{"compound": "LuTlAsCl", "system": "free-standing 2D crystal", "method": "GGA-PBEsol", "lattice constant a [Å]": 3.973, "mean distance to the closest neighbouring atom [Å]": 2.794, "vertical distance between the top and bottom atoms [Å]": 4.887}
{"compound": "hexagonal ordered Ge0.5Si0.5C", "space_group": "P6_3mc, #186", "system": "at the lattice parameters of TiSiC2", "method": "GGA-PBEsol", "electron effective mass [m₀]": 0.33}